Simulation summary

Sr2ZrNbO6 [P4/mmm] by PBEsol => density of states within about 0.2 eV of the Fermi level 0.198 states/eV per atom